1. Y₂PtAu [Amm2]: DFT (r2SCAN) interband ε2 (3 eV) 8.8, interband ε2 (5 eV) 7.2
2. La₂NS [R3̄m]: DFT (r2SCAN) interband ε2 (3 eV) 3.5, interband ε2 (5 eV) 8.5
3. LaIn6Bi [Cmmm]: DFT (r2SCAN) interband ε2 (0.5 eV) 166, interband ε2 (0.75 eV) 80, interband ε2 (1 eV) 63, interband ε2 (1.25 eV) 43, interband ε2 (1.5 eV) 33, interband ε2 (2 eV) 19
4. Ti₆GeSi₂ [P6̄2m]: DFT (r2SCAN) interband ε2 (0.5 eV) 32, interband ε2 (0.75 eV) 26, interband ε2 (1 eV) 34, interband ε2 (1.25 eV) 40, interband ε2 (1.5 eV) 34, interband ε2 (2 eV) 16
5. AgPu₂S₄ [Fd3̄m]: r²SCAN+rVV10 interband ε2 (3 eV) 3.5, interband ε2 (5 eV) 5.5
6. Mg₂Hf₃Zr₂ [Cmmm]: DFT (r2SCAN) interband ε2 (0.5 eV) 86, interband ε2 (0.75 eV) 57, interband ε2 (1 eV) 50, interband ε2 (1.25 eV) 44, interband ε2 (1.5 eV) 33, interband ε2 (2 eV) 21
7. Fe [Fd3̄m]: DFT (r2SCAN) interband ε2 (0.5 eV) 30, interband ε2 (0.75 eV) 27, interband ε2 (1 eV) 34, interband ε2 (1.25 eV) 26, interband ε2 (1.5 eV) 29, interband ε2 (2 eV) 25
8. La₂Ag₃ [Fdd2]: DFT (r2SCAN) interband ε2 (3 eV) 6.4, interband ε2 (5 eV) 5.3